[HSE06 on r2SCAN geometries] amorphous ternary oxide containing indium and gallium in a mole ratio of 1 to 5, H atom (neighbours Ga at 1.53 Å (which has 3 O); nearest O at 2.37 and 2.40 Å) at interstitial H (charge -1; as H on metal; nearest metals Ga at 1.5 Å, Ga at 2.7 Å, Ga at 2.8 Å, Ga at 2.9 Å and Ga at 3.1 Å) (remark: such values missed their lab check, which had only other elements; a learned potential made the glass; usually not the lowest form at this charge): quadrupole coupling C_Q of ²H = 0.082 MHz, field-gradient asymmetry η = 0.05
[HSE06 on r2SCAN geometries] In-Ga-Zn oxide (amorphous, 2:1:2 metal atomic ratio), H atom (of a hydroxyl; nearest O at 0.978 and 1.99 Å; its O has Zn at 1.96 Å (which has 4 O), Zn at 1.96 Å (4 O), Zn at 2.19 Å (5 O)) at interstitial H (charge +1; as a hydroxyl; nearest metals Zn at 2.4 Å, Zn at 2.5 Å, Zn at 2.5 Å, In at 2.6 Å and In at 3.0 Å) (remark: such values missed their lab check, which had only other elements; a learned potential made the glass; includes a lasting rearrangement of the glass): quadrupole coupling C_Q of ²H = 0.257 MHz, field-gradient asymmetry η = 0.07
[DFT (r2SCAN)] amorphous In-Ga-Zn oxide (In:Ga:Zn = 1:4:1), H atom (of a hydroxyl; nearest O at 0.983 and 1.62 Å; its O has Ga at 1.96 Å (which has 6 O), Zn at 2.01 Å (4 O), Ga at 2.13 Å (5 O)) at interstitial H (charge -1; as a hydroxyl; nearest metals Zn at 2.4 Å, Ga at 2.4 Å, Ga at 2.4 Å, Ga at 2.5 Å and Ga at 2.7 Å) (remark: such values missed their lab check, which had only other elements; a learned potential made the glass; metals trap two of the electrons, and in HSE06 such forms are almost never as stable as charge +1; includes a lasting rearrangement of the glass): quadrupole coupling C_Q of ²H = 0.221 MHz, field-gradient asymmetry η = 0.01
[HSE06 on r2SCAN geometries] amorphous ternary oxide containing gallium and zinc in a mole ratio of 1 to 1, H atom (neighbours Ga at 1.63 Å (which has 5 O), Zn at 2.19 Å (4 O); nearest O at 2.50 and 2.51 Å) at interstitial H (charge -1; as H on metal; nearest metals Ga at 1.6 Å, Zn at 2.2 Å, Ga at 2.5 Å, Zn at 2.9 Å and Zn at 3.0 Å) (remark: such values missed their lab check, which had only other elements; a learned potential made the glass; usually not the lowest form at this charge): quadrupole coupling C_Q of ²H = 0.058 MHz, field-gradient asymmetry η = 0.15
[HSE06 on r2SCAN geometries] reduced-density amorphous InGaZnO4 (ρ = 5.24 g cm⁻³), H atom (neighbours Zn at 1.60 Å (which has 3 O); nearest O at 2.89 and 2.90 Å) at an O vacancy with one H 2.8 Å away (charge -1; as H on metal; the missing O was bonded to 2 Ga and 2 Zn; the metals nearest to the vacant site are Ga at 1.5 Å, Ga at 1.6 Å, Zn at 2.5 Å, Zn at 2.8 Å and Ga at 3.6 Å) (remark: such values missed their lab check, which had only other elements; a learned potential made the glass; metals trap two of the electrons, and in HSE06 such forms are almost never as stable as charge +1): quadrupole coupling C_Q of ²H = 0.062 MHz, field-gradient asymmetry η = 0.05
[LAK on r2SCAN geometries] In-Ga-Zn oxide (amorphous, 2:3:1 metal atomic ratio), H atom (of a hydroxyl; nearest O at 1.001 and 1.66 Å; its O has Zn at 2.18 Å (which has 6 O), In at 2.20 Å (3 O), In at 2.28 Å (6 O)) at interstitial H (charge -1; as a hydroxyl; nearest metals Zn at 2.2 Å, In at 2.4 Å, In at 2.6 Å, In at 2.8 Å and Ga at 3.3 Å) (remark: such values missed their lab check, which had only other elements; a learned potential made the glass; metals trap two of the electrons, and in HSE06 such forms are almost never as stable as charge +1): quadrupole coupling C_Q of ²H = 0.191 MHz, field-gradient asymmetry η = 0.09
[LAK on r2SCAN geometries] amorphous In-Zn oxide (In:Zn = 2:1), H atom (neighbours Zn at 1.74 Å (which has 4 O), In at 1.95 Å (3 O); nearest O at 2.47 and 2.54 Å) at an O vacancy with one H 3.3 Å away (charge -1; as H on metal; the missing O was bonded to 3 In and 1 Zn; the metals nearest to the vacant site are In at 1.8 Å, In at 1.9 Å, In at 2.0 Å, In at 3.4 Å and In at 3.5 Å) (remark: such values missed their lab check, which had only other elements; a learned potential made the glass; metals trap two of the electrons, and in HSE06 such forms are almost never as stable as charge +1): quadrupole coupling C_Q of ²H = 0.038 MHz, field-gradient asymmetry η = 0.89
[DFT (r2SCAN)] In-Ga-Zn oxide (amorphous, 1:2:1 metal atomic ratio), H atom (neighbours Ga at 1.61 Å (which has 4 O); nearest O at 2.58 and 2.63 Å) at interstitial H (charge -1; as H on metal; nearest metals Ga at 1.6 Å, Ga at 2.7 Å, Zn at 2.7 Å, Zn at 3.0 Å and Zn at 3.3 Å) (remark: such values missed their lab check, which had only other elements; a learned potential made the glass; usually not the lowest form at this charge): quadrupole coupling C_Q of ²H = 0.062 MHz, field-gradient asymmetry η = 0.05
[LAK on r2SCAN geometries] amorphous ternary oxide containing indium and zinc in a mole ratio of 1 to 3, H atom (of a hydroxyl; nearest O at 1.015 and 1.53 Å; its O has Zn at 2.04 Å (which has 4 O), Zn at 2.14 Å (5 O), In at 2.21 Å (6 O)) at interstitial H (charge -1; as a hydroxyl; nearest metals Zn at 2.3 Å, Zn at 2.5 Å, Zn at 2.7 Å, In at 2.7 Å and In at 2.7 Å) (remark: such values missed their lab check, which had only other elements; a learned potential made the glass; it may ionize in a larger cell; metals trap two of the electrons, and in HSE06 such forms are almost never as stable as charge +1): quadrupole coupling C_Q of ²H = 0.156 MHz, field-gradient asymmetry η = 0.04
[HSE06 on r2SCAN geometries] amorphous ternary oxide containing indium and zinc in a mole ratio of 5 to 1, H atom (of a hydroxyl; nearest O at 0.971 and 2.27 Å; its O has In at 2.24 Å (which has 6 O), In at 2.42 Å (5 O), In at 2.51 Å (5 O)) at an O vacancy holding two H (charge +2; as one H on metal and a hydroxyl; the missing O was bonded to 3 In; nearest metals In at 2.0 Å, In at 2.3 Å, In at 2.7 Å, Zn at 2.8 Å and In at 3.5 Å) (remark: such values missed their lab check, which had only other elements; a learned potential made the glass): quadrupole coupling C_Q of ²H = 0.286 MHz, field-gradient asymmetry η = 0.08
[LAK on r2SCAN geometries] In-Ga-Zn oxide (amorphous, 10:1:1 metal atomic ratio), H atom (of a hydroxyl; nearest O at 0.989 and 1.79 Å; its O has In at 2.14 Å (which has 6 O), In at 2.25 Å (6 O), In at 2.30 Å (6 O)) at interstitial H (charge +1; as a hydroxyl; nearest metals In at 2.4 Å, In at 2.6 Å, In at 2.7 Å, In at 2.8 Å and In at 3.1 Å) (remark: such values missed their lab check, which had only other elements; a learned potential made the glass): quadrupole coupling C_Q of ²H = 0.223 MHz, field-gradient asymmetry η = 0.06
[LAK on r2SCAN geometries] In-Ga-Zn oxide (amorphous, 2:1:3 metal atomic ratio), H atom (of a hydroxyl; nearest O at 0.974 and 1.99 Å; its O has Ga at 2.00 Å (which has 5 O), Zn at 2.04 Å (4 O), In at 2.35 Å (6 O)) at interstitial H (charge +1; as a hydroxyl; nearest metals Ga at 2.4 Å, In at 2.5 Å, Zn at 2.6 Å, Zn at 2.7 Å and In at 3.2 Å) (remark: such values missed their lab check, which had only other elements; a learned potential made the glass; includes a lasting rearrangement of the glass): quadrupole coupling C_Q of ²H = 0.271 MHz, field-gradient asymmetry η = 0.04
[DFT (r2SCAN)] amorphous In-Ga oxide (In:Ga = 1:2), H atom (neighbours Ga at 1.72 Å (which has 4 O), Ga at 1.75 Å (4 O); nearest O at 2.48 and 2.54 Å) at an O vacancy holding one H (charge -1; as H on metal; the missing O was bonded to 1 In and 3 Ga; nearest metals Ga at 1.7 Å, Ga at 1.9 Å, Ga at 2.2 Å, In at 2.5 Å and Ga at 3.4 Å) (remark: such values missed their lab check, which had only other elements; a learned potential made the glass; it may ionize in a larger cell; metals trap two of the electrons, and in HSE06 such forms are almost never as stable as charge +1): quadrupole coupling C_Q of ²H = 0.082 MHz, field-gradient asymmetry η = 0.04
[DFT (r2SCAN)] amorphous Ga-Zn oxide (Ga:Zn = 2:1), H atom (of a hydroxyl; nearest O at 0.980 and 1.80 Å; its O has Ga at 1.87 Å (which has 5 O), Ga at 1.98 Å (5 O)) at interstitial H (charge +1; as a hydroxyl; nearest metals Ga at 2.4 Å, Zn at 2.5 Å, Ga at 2.6 Å, Ga at 3.0 Å and Ga at 3.1 Å) (remark: such values missed their lab check, which had only other elements; a learned potential made the glass): quadrupole coupling C_Q of ²H = 0.243 MHz, field-gradient asymmetry η = 0.10
[DFT (r2SCAN)] In-Ga-Zn oxide (amorphous, 3:2:1 metal atomic ratio), H atom (neighbours Ga at 1.63 Å (which has 3 O), In at 2.02 Å (5 O); nearest O at 2.68 and 2.79 Å) at an O vacancy holding one H (charge +1; as H on metal; the missing O was bonded to 1 In, 2 Ga and 1 Zn; nearest metals Ga at 1.9 Å, In at 2.4 Å, Zn at 2.5 Å, Ga at 2.6 Å and Ga at 3.5 Å) (remark: such values missed their lab check, which had only other elements; a learned potential made the glass): quadrupole coupling C_Q of ²H = 0.079 MHz, field-gradient asymmetry η = 0.12
[LAK on r2SCAN geometries] amorphous In2O3, H atom (of a hydroxyl; nearest O at 0.992 and 1.74 Å; its O has In at 2.15 Å (which has 6 O), In at 2.25 Å (6 O), In at 2.27 Å (6 O)) at interstitial H (charge +1; as a hydroxyl; nearest metals In at 2.6 Å, In at 2.6 Å, In at 2.6 Å, In at 2.7 Å and In at 2.8 Å) (remark: such values missed their lab check, which had only other elements; a learned potential made the glass): quadrupole coupling C_Q of ²H = 0.209 MHz, field-gradient asymmetry η = 0.04
[HSE06 on r2SCAN geometries] amorphous ternary oxide containing indium and gallium in a mole ratio of 2 to 1, H atom (of a hydroxyl; nearest O at 0.980 and 1.84 Å; its O has In at 2.18 Å (which has 4 O), In at 2.23 Å (6 O), In at 2.32 Å (7 O)) at interstitial H (charge -1; as a hydroxyl; nearest metals In at 2.6 Å, In at 2.8 Å, In at 2.8 Å, In at 2.8 Å and Ga at 2.8 Å) (remark: such values missed their lab check, which had only other elements; a learned potential made the glass; metals trap two of the electrons, and in HSE06 such forms are almost never as stable as charge +1; includes a lasting rearrangement of the glass): quadrupole coupling C_Q of ²H = 0.245 MHz, field-gradient asymmetry η = 0.04
[HSE06 on r2SCAN geometries] amorphous ternary oxide containing gallium and zinc in a mole ratio of 1 to 2, H atom (neighbours Zn at 1.64 Å (which has 3 O), Zn at 1.67 Å (3 O); nearest O at 2.89 and 2.89 Å) at an O vacancy holding two H (charge +2; as one H on metal and a hydroxyl; the missing O was bonded to 1 Ga and 3 Zn; nearest metals Zn at 1.7 Å, Zn at 2.0 Å, Zn at 2.9 Å, Ga at 3.0 Å and Zn at 3.1 Å) (remark: such values missed their lab check, which had only other elements; a learned potential made the glass; includes a lasting rearrangement of the glass; the sign means little, as η is near 1): quadrupole coupling C_Q of ²H = 0.049 MHz, field-gradient asymmetry η = 1
[HSE06 on r2SCAN geometries] amorphous ternary oxide containing indium and zinc in a mole ratio of 1 to 2, H atom (neighbours Zn at 1.68 Å (which has 3 O), Zn at 1.74 Å (4 O), In at 1.95 Å (3 O); nearest O at 2.49 and 2.65 Å) at an O vacancy with two H 4.1 and 4.2 Å away (charge 0; as two H on metals; the missing O was bonded to 4 In; the metals nearest to the vacant site are In at 2.3 Å, In at 2.6 Å, In at 2.6 Å, In at 2.8 Å and Zn at 3.0 Å) (remark: such values missed their lab check, which had only other elements; a learned potential made the glass): quadrupole coupling C_Q of ²H = -0.058 MHz, field-gradient asymmetry η = 0.21
[HSE06 on r2SCAN geometries] In-Ga-Zn oxide (amorphous, 1:3:2 metal atomic ratio), H atom (neighbours Ga at 1.67 Å (which has 3 O), Ga at 1.74 Å (3 O); nearest O at 2.77 and 2.81 Å) at an O vacancy holding one H (charge +1; as H on metal; the missing O was bonded to 3 Ga; nearest metals Ga at 1.8 Å, Ga at 1.8 Å, Ga at 3.3 Å, Ga at 3.4 Å and Ga at 3.4 Å) (remark: such values missed their lab check, which had only other elements; a learned potential made the glass): quadrupole coupling C_Q of ²H = 0.091 MHz, field-gradient asymmetry η = 0.13
[DFT (r2SCAN)] amorphous ternary oxide containing gallium and zinc in a mole ratio of 1 to 5, H atom (neighbours Zn at 1.67 Å (which has 3 O), Zn at 1.76 Å (3 O); nearest O at 2.90 and 3.04 Å) at an O vacancy holding two H (charge +2; as one H on metal and a hydroxyl; the missing O was bonded to 4 Zn; nearest metals Zn at 1.9 Å, Zn at 1.9 Å, Zn at 2.3 Å, Zn at 2.9 Å and Zn at 3.1 Å) (remark: such values missed their lab check, which had only other elements; a learned potential made the glass): quadrupole coupling C_Q of ²H = 0.046 MHz, field-gradient asymmetry η = 0.68
[DFT (r2SCAN)] amorphous ternary oxide containing indium and zinc in a mole ratio of 1 to 1, H atom (neighbours In at 1.89 Å (which has 4 O), In at 2.07 Å (6 O); nearest O at 2.52 and 2.53 Å) at an O vacancy holding two H (charge 0; as two H on metals; the missing O was bonded to 2 In and 2 Zn; nearest metals Zn at 2.0 Å, In at 2.1 Å, Zn at 2.5 Å, In at 2.7 Å and In at 3.4 Å) (remark: such values missed their lab check, which had only other elements; a learned potential made the glass; the structure isn't a minimum in HSE06): quadrupole coupling C_Q of ²H = 0.037 MHz, field-gradient asymmetry η = 0.86
[HSE06 on r2SCAN geometries] a-Ga2O3, H atom (neighbours Ga at 1.59 Å (which has 3 O), Ga at 2.15 Å (4 O); nearest O at 2.50 and 2.64 Å) at an O vacancy holding one H (charge +1; as H on metal; the missing O was bonded to 3 Ga; nearest metals Ga at 2.0 Å, Ga at 2.0 Å, Ga at 2.2 Å, Ga at 3.1 Å and Ga at 3.3 Å) (remark: such values missed their lab check, which had only other elements; a learned potential made the glass): quadrupole coupling C_Q of ²H = 0.070 MHz, field-gradient asymmetry η = 0.20
[LAK on r2SCAN geometries] amorphous ternary oxide containing indium and gallium in a mole ratio of 3 to 1, H atom (of a hydroxyl; nearest O at 1.022 and 1.49 Å; its O has In at 2.18 Å (which has 6 O), In at 2.20 Å (6 O), In at 2.24 Å (6 O)) at interstitial H (charge +1; as a hydroxyl; nearest metals In at 2.4 Å, In at 2.4 Å, In at 2.8 Å, In at 2.9 Å and In at 2.9 Å) (remark: such values missed their lab check, which had only other elements; a learned potential made the glass): quadrupole coupling C_Q of ²H = 0.138 MHz, field-gradient asymmetry η = 0.18
[LAK on r2SCAN geometries] In-Ga-Zn oxide (amorphous, 5:1:6 metal atomic ratio), H atom (neighbours Zn at 1.73 Å (which has 3 O), In at 1.81 Å (5 O); nearest O at 2.57 and 2.67 Å) at an O vacancy holding one H (charge -1; as H on metal; the missing O was bonded to 2 In and 2 Zn; nearest metals Zn at 2.0 Å, In at 2.0 Å, Zn at 2.2 Å, In at 2.4 Å and Zn at 3.1 Å) (remark: such values missed their lab check, which had only other elements; a learned potential made the glass; it may ionize in a larger cell; metals trap two of the electrons, and in HSE06 such forms are almost never as stable as charge +1): quadrupole coupling C_Q of ²H = 0.067 MHz, field-gradient asymmetry η = 0.33
[LAK on r2SCAN geometries] amorphous ternary oxide containing indium and gallium in a mole ratio of 1 to 1, H atom (neighbours Ga at 1.54 Å (which has 3 O), In at 2.02 Å (6 O); nearest O at 2.27 and 2.38 Å) at an O vacancy with one H 3.2 Å away (charge -1; as H on metal; the missing O was bonded to 1 In and 2 Ga; the metals nearest to the vacant site are In at 1.7 Å, Ga at 1.7 Å, Ga at 2.2 Å, Ga at 2.6 Å and Ga at 3.5 Å) (remark: such values missed their lab check, which had only other elements; a learned potential made the glass; metals trap two of the electrons, and in HSE06 such forms are almost never as stable as charge +1; includes a lasting rearrangement of the glass): quadrupole coupling C_Q of ²H = 0.096 MHz, field-gradient asymmetry η = 0.22
[HSE06 on r2SCAN geometries] In-Ga-Zn oxide (amorphous, 1:1:2 metal atomic ratio), H atom (neighbours Ga at 1.66 Å (which has 4 O), In at 1.87 Å (5 O); nearest O at 2.34 and 2.43 Å) at interstitial H (charge -1; as H on metal; nearest metals Ga at 1.7 Å, In at 1.9 Å, Zn at 2.8 Å, Zn at 2.9 Å and Zn at 3.2 Å) (remark: such values missed their lab check, which had only other elements; a learned potential made the glass; usually not the lowest form at this charge): quadrupole coupling C_Q of ²H = 0.094 MHz, field-gradient asymmetry η = 0.05
[DFT (r2SCAN)] amorphous In-Ga-Zn oxide (In:Ga:Zn = 2:1:1), H atom (neighbours Zn at 1.66 Å (which has 3 O), In at 1.82 Å (4 O); nearest O at 2.37 and 2.72 Å) at an O vacancy with one H 3.4 Å away (charge -1; as H on metal; the missing O was bonded to 3 In and 1 Zn; the metals nearest to the vacant site are Ga at 1.6 Å, In at 1.7 Å, In at 2.4 Å, Zn at 3.0 Å and In at 3.6 Å) (remark: such values missed their lab check, which had only other elements; a learned potential made the glass; metals trap two of the electrons, and in HSE06 such forms are almost never as stable as charge +1): quadrupole coupling C_Q of ²H = 0.063 MHz, field-gradient asymmetry η = 0.44
[DFT (r2SCAN)] In-Ga-Zn oxide (amorphous, 1:3:6 metal atomic ratio), H atom (neighbours Ga at 1.64 Å (which has 3 O), Zn at 2.11 Å (3 O); nearest O at 2.62 and 2.77 Å) at an O vacancy holding one H (charge +1; as H on metal; the missing O was bonded to 1 Ga and 3 Zn; nearest metals Ga at 1.8 Å, Zn at 2.0 Å, Zn at 2.3 Å, Zn at 2.8 Å and Ga at 3.4 Å) (remark: such values missed their lab check, which had only other elements; a learned potential made the glass): quadrupole coupling C_Q of ²H = 0.067 MHz, field-gradient asymmetry η = 0.04
[HSE06 on r2SCAN geometries] In-Ga-Zn oxide (amorphous, 3:1:2 metal atomic ratio), H atom (of a hydroxyl; nearest O at 0.972 and 1.93 Å; its O has Zn at 2.09 Å (which has 5 O), In at 2.21 Å (6 O), In at 2.39 Å (6 O)) at interstitial H (charge -1; as a hydroxyl; nearest metals In at 2.5 Å, In at 2.6 Å, Zn at 2.6 Å, Zn at 2.7 Å and Zn at 2.7 Å) (remark: such values missed their lab check, which had only other elements; a learned potential made the glass; metals trap two of the electrons, and in HSE06 such forms are almost never as stable as charge +1; includes a lasting rearrangement of the glass): quadrupole coupling C_Q of ²H = 0.277 MHz, field-gradient asymmetry η = 0.06
[LAK on r2SCAN geometries] amorphous In-Zn oxide (In:Zn = 1:5), H atom (neighbours Zn at 1.66 Å (which has 2 O), Zn at 1.69 Å (3 O); nearest O at 2.59 and 2.60 Å) at an O vacancy holding two H (charge 0; as two H on metals; the missing O was bonded to 4 Zn; nearest metals Zn at 1.7 Å, Zn at 2.0 Å, Zn at 2.1 Å, Zn at 2.6 Å and In at 3.1 Å) (remark: such values missed their lab check, which had only other elements; a learned potential made the glass): quadrupole coupling C_Q of ²H = 0.047 MHz, field-gradient asymmetry η = 0.64
[DFT (r2SCAN)] amorphous Ga-Zn oxide (Ga:Zn = 5:1), H atom (of a hydroxyl; nearest O at 1.007 and 1.56 Å; its O has Ga at 1.89 Å (which has 4 O), Zn at 2.02 Å (4 O), Zn at 2.20 Å (5 O)) at interstitial H (charge +1; as a hydroxyl; nearest metals Ga at 2.4 Å, Zn at 2.5 Å, Zn at 2.5 Å, Ga at 2.6 Å and Ga at 2.8 Å) (remark: such values missed their lab check, which had only other elements; a learned potential made the glass): quadrupole coupling C_Q of ²H = 0.172 MHz, field-gradient asymmetry η = 0.04